Simulation summary

Crystal & Method & Remark & Result \\
\hline
reaction cyclo[C(CH2CH3)(SiCl3)CHCHCHCH]* → (EtCp)* + SiCl3* on Ni/Si-terminated NiSi(010) (axes b < a < c) & rev-vdW-DF2 & the barrier may be too low, as DFT didn't follow the whole path & d(C–Si) at the transition state for the bond being cleaved 3.17 Å; modulus of the imaginary harmonic frequency of the transition structure on a rigid slab 25 1/cm; Bader charge on the adsorbate in the transition state (net) -1.39 e; zero-point energy contribution to the forward activation barrier -0.12 eV \\
cyclo[C(CH$_{2}$CH$_{3}$)(SiI)CHCHCHCH]* dissociation to (EtCp)* and SiI* over Si-terminated IrSi(011) (indexed with b < a < c) & rev-vdW-DF2 & - & d(C–Si) at the transition state for the bond being cleaved 2.95 Å; modulus of the imaginary harmonic frequency of the transition structure on a rigid slab 53 1/cm; Bader charge on the adsorbate in the transition state (net) -0.79 e; zero-point energy contribution to the forward activation barrier -0.05 eV \\
MeCp–SiI$_{2}$ bond cleavage in adsorbed cyclo[C(CH$_{3}$)(SiI$_{2}$)CHCHCHCH] on Si-terminated PtSi(011) (both fragments adsorbed, axes b < a < c) & rev-vdW-DF2 & - & d(C–Si) at the transition state for the bond being cleaved 2.94 Å; modulus of the imaginary harmonic frequency of the transition structure on a rigid slab 140 1/cm; Bader charge on the adsorbate in the transition state (net) -0.52 e; zero-point energy contribution to the forward activation barrier -0.06 eV \\
dissociation of adsorbed SiF$_{2}$CH$_{3}$ into adsorbed CH$_{3}$ and SiF$_{2}$ on the Si-terminated NbSi$_{2}$(10-12) surface & rev-vdW-DF2 & - & d(C–Si) at the transition state for the bond being cleaved 2.07 Å; modulus of the imaginary harmonic frequency of the transition structure on a rigid slab 175 1/cm; Bader charge on the adsorbate in the transition state (net) -0.47 e; zero-point energy contribution to the forward activation barrier -0.04 eV \\
the reaction SiBr3CH3* → SiBr3* + CH3* on Si-terminated tetragonal MoSi2(112) & rev-vdW-DF2 & - & d(C–Si) at the transition state for the bond being cleaved 2.35 Å; modulus of the imaginary harmonic frequency of the transition structure on a rigid slab 505 1/cm; Bader charge on the adsorbate in the transition state (net) -0.37 e; zero-point energy contribution to the forward activation barrier -0.06 eV \\
dissociation of adsorbed SiI$_{3}$CH$_{2}$CHCH$_{2}$ into adsorbed CH$_{2}$CHCH$_{2}$ and SiI$_{3}$ on the Si-terminated CoSi$_{2}$(111) surface & rev-vdW-DF2 & - & d(C–Si) at the transition state for the bond being cleaved 2.48 Å; modulus of the imaginary harmonic frequency of the transition structure on a rigid slab 274 1/cm; Bader charge on the adsorbate in the transition state (net) -0.88 e; zero-point energy contribution to the forward activation barrier -0.04 eV \\
the reaction cyclo[C(CH2CH3)(SiH3)CHCHCHCH]* → (EtCp)* + SiH3* on Si-terminated NiSi2(111) & rev-vdW-DF2 & - & d(C–Si) at the transition state for the bond being cleaved 2.09 Å; modulus of the imaginary harmonic frequency of the transition structure on a rigid slab 119 1/cm; Bader charge on the adsorbate in the transition state (net) -0.11 e; zero-point energy contribution to the forward activation barrier -0.04 eV \\
SiI$_{2}$CH$_{3}$* fragmentation step giving CH$_{3}$* + SiI$_{2}$* on an Mo(110) slab & rev-vdW-DF2 & a reactant or product has no intact minimum; further bonds break past the saddle & d(C–Si) at the transition state for the bond being cleaved 2.54 Å; modulus of the imaginary harmonic frequency of the transition structure on a rigid slab 231 1/cm; Bader charge on the adsorbate in the transition state (net) -0.78 e; zero-point energy contribution to the forward activation barrier -0.08 eV \\
formation of SiOC(CF$_{3}$)(CHC(CF$_{3}$)(O))* and CH$_{3}$* from Si(CH$_{3}$)(OC(CF$_{3}$)(CHC(CF$_{3}$)(O)))* on the (111) surface of iridium & rev-vdW-DF2 & - & d(C–Si) at the transition state for the bond being cleaved 2.60 Å; modulus of the imaginary harmonic frequency of the transition structure on a rigid slab 79 1/cm; Bader charge on the adsorbate in the transition state (net) 0.39 e; zero-point energy contribution to the forward activation barrier -0.02 eV \\
reaction SiCH3* + H* → CH4* + Si* on Ru/Si-terminated CsCl-type RuSi(110) & rev-vdW-DF2 & - & d(C–Si) at the transition state for the bond being cleaved 2.23 Å; carbon-hydrogen distance in the activated complex (bond being formed) 1.47 Å; modulus of the imaginary harmonic frequency of the transition structure on a rigid slab 1253 1/cm; Bader charge on the adsorbate in the transition state (net) 0.20 e; zero-point energy contribution to the forward activation barrier -0.05 eV \\
SiH$_{3}$CH$_{3}$* → CH$_{3}$* + SiH$_{3}$* on Si-terminated C54-TiSi$_{2}$(111) & rev-vdW-DF2 & - & d(C–Si) at the transition state for the bond being cleaved 2.27 Å; modulus of the imaginary harmonic frequency of the transition structure on a rigid slab 136 1/cm; Bader charge on the adsorbate in the transition state (net) -0.48 e; zero-point energy contribution to the forward activation barrier -0.03 eV \\
dissociation of adsorbed SiBrCH$_{3}$ into adsorbed CH$_{3}$ and SiBr on the Si-terminated TaSi$_{2}$(10-12) surface & rev-vdW-DF2 & a lower path, on which other bonds change too, may exist & d(C–Si) at the transition state for the bond being cleaved 2.31 Å; modulus of the imaginary harmonic frequency of the transition structure on a rigid slab 282 1/cm; Bader charge on the adsorbate in the transition state (net) -0.52 e; zero-point energy contribution to the forward activation barrier -0.05 eV \\
reaction SiCl$_{3}$CH$_{3}$* → CH$_{3}$* + SiCl$_{3}$* on Ni-terminated δ-Ni$_{2}$Si(100) (axes b < a < c) & rev-vdW-DF2 & - & d(C–Si) at the transition state for the bond being cleaved 2.23 Å; modulus of the imaginary harmonic frequency of the transition structure on a rigid slab 110 1/cm; Bader charge on the adsorbate in the transition state (net) -0.22 e; zero-point energy contribution to the forward activation barrier -0.04 eV \\
decomposition of *SiH$_{2}$CH$_{3}$ to *CH$_{3}$ and *SiH$_{2}$ over ScSi(010) terminated by both Sc and Si (lattice constants c < a < b) & rev-vdW-DF2 & - & d(C–Si) at the transition state for the bond being cleaved 1.99 Å; modulus of the imaginary harmonic frequency of the transition structure on a rigid slab 113 1/cm; Bader charge on the adsorbate in the transition state (net) -0.98 e; zero-point energy contribution to the forward activation barrier -0.09 eV \\